Simulation summary

DFT-HSE06 predicts that hexagonal ScIrGa (P-6m2, No. 187) (remark: without LO-TO splitting) has a highest optical phonon frequency at Γ of 254 cm⁻¹.

vdW-DF gives hexagonal YPt2Al (P63/mmc, No. 194) a N(E) within ~0.2 eV of EF of 0.494 states/eV per atom.

DFT-HSE06 predicts that tetragonal KInH2F4 (I422, No. 97) has a calculated Eg^dir of 5.207 eV and a hole eff. mass (directional harmonic avg.) of 0.972 m₀.

DFT-HSE06 predicts that orthorhombic Cu3VS2Te2 (Cmm2, No. 35) has a calculated band gap Eg of 1.3 eV.

DFT-PBEsol predicts that rhombohedral HgBe4SSe4 (R3m, No. 160) (remark: doubtful) has an average electronic part of the relative permittivity of 7.363 and a n_avg (long-wavelength limit, mean over directions) of 2.713.

r2SCAN+rVV10 predicts that tetragonal Rb2MnCl5Br (I4mm, No. 107) (remark: doubtful) has a hole eff. mass (directional harmonic avg.) of 1.164 m₀.

r2SCAN+D3(BJ) predicts that rhombohedral InSCl (R3m, No. 160) (remark: without LO-TO splitting) has a highest optical phonon frequency at Γ of 359 cm⁻¹.

OFR2 predicts that trigonal Rh2AlSi2 (P-3m1, No. 164) (lattice parameters set to Ni2AlSi2 values) has a N(E) within ~0.2 eV of EF of 0.190 states/eV per atom.

vdW-DF3-opt1 gives orthorhombic GeSi4C (Imm2, No. 44) a N(E) within ~0.2 eV of EF of 0.040 states/eV per atom.

TM gives trigonal Al3BP3Sb (P3m1, No. 156) (external pressure of 6 GPa) an average volume per atom of 19 Å^3/atom.

HSEsol predicts that La5YAu4Ag2 (I4mm) has an average volume per atom of 26 Å^3/atom.

DFT-r2SCAN gives tetragonal ScRhAu2 (P4/mmm, No. 123) a N(E) within ~0.2 eV of EF of 0.162 states/eV per atom, a direction-averaged Drude plasma frequency of 3.018 eV, an intraband plasma energy for polarisation parallel to the basal plane of 3.195 eV, a Drude plasma frequency for light polarized along c of 2.629 eV, a mean ρ0 × λ over crystal directions of 34.42 10⁻¹⁶ Ω m² and a (ρλ)_ab of 29.27 10⁻¹⁶ Ω m².